Computed values

## CsRbLiSb (space group P21/m)
r²SCAN+D3(BJ)-ATM results
ΔHf: -0.62 eV per atom